[r2SCAN+SOC] CaAg4P2 in R-3m: formation energy = -0.31 eV per atom
[HSE] WSi₅C₆ in C222: formation energy = 0.12 eV per atom
[DFT-LDA] CaPt₂Ge₂ in I4/mmm: formation energy = -0.76 eV per atom
[MS-PBEl] Hf2AlSi2 in Immm: formation energy = -0.60 eV per atom
[PBEsol+SOC] VW in Pm3̄m: formation energy = -0.07 eV per atom
[GGA-PBEsol] AgAsS in Pnma: formation energy = -0.06 eV per atom
[r2SCAN+D3(BJ)] K₂LaYO₄ in P2/m: formation energy = -2.98 eV per atom
[PET-OMAD-S (machine-learned potential)] ordered Rb₀.₇₅K₀.₂₅H in Pm3̄m: formation energy = -0.19 eV per atom
[r²SCAN] Y₂Au₂Al in Cmmm: formation energy = -0.81 eV per atom
[LAK] MgZrO₃ (magnesium zirconate) in R3c (remark: doubtful: it includes the strain energy of another functional's geometry): formation energy = -3.46 eV per atom
[GGA-PBEsol] Mg5TeSe4 in Immm: formation energy = -1.16 eV per atom
[GGA-PBEsol] RbAlF₄ (rubidium tetrafluoroaluminate) in P4/mmm: formation energy = -3.34 eV per atom